Simulation summary

At the rev-vdW-DF2 level, an ordered monolayer of the thiol C4H10S (R-SH → RS* + ½ H2, R = butyl) on pristine Ru(0001) (5.29 molecules per nm², 1 per cell) (remark: this kind of calculation missed its lab check; such tilts were far too large) shows a tilt of the tails from the surface normal of 12 degrees. At the HSE06 hybrid DFT level, a substitutional Os impurity at the Ga site (OsGa) in IGZO (P2/m) (with its cations ordered, net spin 2 μB at charge +3 and 1 μB at charge +2) (remark: such energies were too low in their lab check) shows a vertical emission energy if radiative (electron capture at charge +3) of 1.00 eV, a vertical photoionization energy (electron release from charge +2) of 2.89 eV, a vertical emission energy if radiative (hole capture at charge +2) of 0.13 eV and a vertical photoionization energy (hole release from charge +3) of 2.02 eV. According to r2SCAN+rVV10, one H2O molecule in hydrogenated amorphous silicon, with 10% H (modelled as H12Si108) (at one cell's bottleneck, centred 0.65 Å from the nearest atom of the undisturbed glass, closest contact H to H 1.57 Å, at the transition state) (remark: a learned potential made the glass; for the intact gas, which may also react with the glass; what the saddle joins is unconfirmed) has a harmonic wavenumber of the guest with the glass held still (highest mode) of 3250 cm-1, a harmonic wavenumber of the guest with the glass held still (2nd highest mode) of 3140 cm-1, a harmonic wavenumber of the guest with the glass held still (3rd highest mode) of 1490 cm-1, a harmonic wavenumber of the guest with the glass held still (4th highest mode) of 750 cm-1, a harmonic wavenumber of the guest with the glass held still (5th highest mode) of 580 cm-1 and a harmonic wavenumber of the guest with the glass held still (6th highest mode) of 460 cm-1. At the r2SCAN+rVV10//rev-vdW-DF2 level, SiF₃I* ⟶ SiF₃* + I* at the Si-terminated (011) facet of IrSi (lattice constants b < a < c) (remark: the same calculation in rev-vdW-DF2 missed its lab check) shows an activation barrier from the adsorbed reactant of 0.41 eV and an energy of the transition state relative to the gas-phase reactant of -0.10 eV. According to GGA-PBEsol, the band of the Si-H stretch of SiH bonded to three Si (3 modes per cell) at the reacting site after the step BH3(g) → BH2* + H* (at two bonded surface atoms (bare Si and bare Si)) on Si(110) covered with hydrogen except at the reacting site (1.3 nm² cell) (remark: the product may have lower forms) has a harmonic wavenumber (intensity-weighted mean) of 2094 cm-1. According to HSE06 hybrid DFT, a Si dangling bond (backed by three O) with added H near the interface of SiO2 on Si(001) (model 2) (2.6 Å into the amorphous SiO2 from interface 1) (remark: one site in one model; a lower structure may be missing; this method missed its lab check) has a binding energy (positive if bound) relative to interstitial H 5.3 Å into the amorphous SiO2 (Fermi level at mid-gap of Si) of 3.43 eV and a binding energy (positive if bound) relative to interstitial H 5.3 Å into the amorphous SiO2 (Fermi level at the CBM of Si) of 3.56 eV. At the RPBE//rev-vdW-DF2 level, CCN* on Al/Sc-terminated Al₃Sc(111) (remark: the same calculation in rev-vdW-DF2 missed its lab check) shows a formation energy (against CH4(g), NH3(g) and H2(g)) of 4.14 eV. At the GGA-PBEsol level, an O vacancy in a stack of amorphous HfO2 between Ru(0001) electrodes (3.3 Å from the electrode's outer plane at interface 2, in the amorphous HfO2, at a site bonded to 3 Hf, 10.5×10¹³ per cm²) (remark: one site in one model) shows a number of Bader electrons that the electrode gains from the defect of 0.85.